Calculated properties

formula, symmetry, method, result
Sr₃Au₂Sn₂ intermetallic, C2/m, r2SCAN, elastic constant C11 72.1 GPa; elastic constant C12 30.4 GPa; elastic constant C13 28.7 GPa; elastic constant C22 65.1 GPa; elastic constant C23 31.1 GPa; elastic constant C33 71.4 GPa
C₁₆H₁₇ClN₂O₃, P1̄, r²SCAN+rVV10, energy above the hull (EAH) 191 meV/atom; cohesive energy of the solid 4.92 eV per atom; density 1.51 g/cm3
cesium sodium indium iodide Cs₂NaInI₆, Fm3̄m, r²SCAN+rVV10, energy above the hull (EAH) 26 meV/atom; cohesive energy of the solid 2.67 eV per atom; density 4.53 g/cm3; formation energy with SOC -1.252 eV per atom
barium aluminum arsenide Ba₃Al₂As₄, C2/c, r²SCAN+rVV10, elastic constant C11 79.3 GPa; elastic constant C12 21.8 GPa; elastic constant C13 33.6 GPa; elastic constant C22 102 GPa; elastic constant C23 25.1 GPa; elastic constant C33 63.8 GPa
sodium calcium lead fluoride Na₂CaPbF₆, R3, r2SCAN, energy above the hull (EAH) 51 meV/atom; cohesive energy of the solid 4.40 eV per atom; density 4.43 g/cm3; formation energy with SOC -3.134 eV per atom
SnGe, F-43m, r2SCAN, spectral reflectance R(λ) at 450 nm 44 %; spectral reflectance R(λ) at 550 nm 41 %; spectral reflectance R(λ) at 633 nm 45 %; spectral reflectance R(λ) at 650 nm 46 %
C₁₆H₂₂Cl₂N₂O₆PdS₂, P1̄, r²SCAN+rVV10 shifted to the HSE06 gap, photon energy at which the direct absorption coefficient reaches 1 μm⁻¹ 3.93 eV; theoretical offset of the absorption onset above the band gap 0.19 eV; photon energy at which the direct absorption coefficient reaches 10 μm⁻¹ 4.64 eV; direct absorption coefficient at 589 nm 0.00 per μm; ideal solar cell efficiency for a 0.5 μm thick absorber with direct absorption only 0.1 %
cesium strontium palladium fluoride CsSrPdF₆, Imma, r²SCAN shifted to the HSE06 gap, zero-frequency electronic refractive index 1.63; ion-clamped dielectric constant 2.67; refractive index at 589 nm 1.70; birefringence Δn at long wavelengths 0.125; Δn at 589 nm 0.241; V_d 9.4